Simulation summary

With r2SCAN, we obtain for NaNbS2 (P63/mmc) (-1.5% uniaxial strain along [0001], other dimensions held) a harmonic average of the effective mass of holes over crystal directions of 0.602 m0.
Calculations on GaB2N2P (I-4m2) with LDA yield a harmonic average of the effective mass of holes over crystal directions of 0.333 m0, a G_Hill of 171.7 GPa, a VRH Young's modulus of 410.7 GPa, a C11 of 470.3 GPa and a C12 of 41.70 GPa.
With rev-vdW-DF2, we obtain for ordered GeS0.5Te0.5 (R3m) ((0001) in-plane biaxial strain of +1.5%, no out-of-plane cell relaxation) (remark: doubtful) a harmonic average of the effective mass of holes over crystal directions of 0.270 m0.
With LDA, we obtain for Cs2GeCl6 (caesium hexachlorogermanate) (Fm-3m) (remark: doubtful) a harmonic average of the effective mass of holes over crystal directions of 1.809 m0.
Calculations on potassium lanthanum oxide (KLaO2) (R-3m) with PBEsol+D3(BJ) (remark: doubtful) yield a harmonic average of the effective mass of holes over crystal directions of 1.473 m0.
With PBE+D3, we obtain for ordered Ge0.5Si0.5C (P-6m2) (ε_[1-100] = -1%, uniaxial) a harmonic average of the effective mass of holes over crystal directions of 0.552 m0, an E_strain of 2.032 meV per atom and a uniaxial stress σ (positive in tension) of -4.117 GPa.
With PBE+D3(BJ), we obtain for BaCO3 (barium carbonate) (R3m) (ε_[0001] = +3%, uniaxial) (remark: doubtful) a harmonic average of the effective mass of holes over crystal directions of 2.519 m0.
Calculations on cubic boron monoarsenide (F-43m) (+3% (001) biaxial strain) with SCAN yield a harmonic average of the effective mass of holes over crystal directions of 0.212 m0, an E_strain of 23.07 meV per atom and an average in-plane stress (tensile positive) of 8.828 GPa.